| crystal | case | functional | remark | net atomic charge on the attacked Ti (Bader) [e] | QTAIM charge of the leaving O atom [e] | QTAIM charge of the molecule's O atom [e] | partial charge (Bader) on the transferred H [e] |
|---|---|---|---|---|---|---|---|
| a-TiO2 | reaction Ti-O + H2O → Ti-OH + H-O of one molecule with one Ti-O bond, at the transition state for one representative 2.02 Å Ti–O bond, attacked Ti coordinated by 6 O, leaving O by 3 Ti at 101° and 138° to that bond | r2SCAN+rVV10 | a learned potential made the glass; other bonds change too; the attacked bond doesn't fully break; a higher saddle may lie on the way | 2.30 | -1.20 | -1.30 | 0.63 |
| a-SrTiO3 | reaction Ti-O + H2O → Ti-OH + H-O of one molecule with one Ti-O bond, at one 1.87 Å bond picked as typical, with the attacked Ti bonded to 4 O, and the leaving O to 2 Ti and 2 Sr at angles of 89°, 91° and 136° to the bond, with the molecule beside it, before it reacts | r2SCAN+rVV10 | a learned potential made the glass; other bonds change too | 2.14 | -1.30 | -1.38 | 0.63 |
| a-TiSi2O6 | reaction Ti-O + H2O → Ti-OH + H-O of one molecule with one Ti-O bond, transition state of the reaction at one 1.75 Å bond chosen for a low-energy saddle point, where the Ti under attack has 4 O neighbours and the leaving O has 2 Ti, its other bond lying at 99° to this one | r2SCAN+rVV10 | a learned potential made the glass; other bonds change too; the attacked bond doesn't fully break | 2.25 | -1.17 | -1.30 | 0.65 |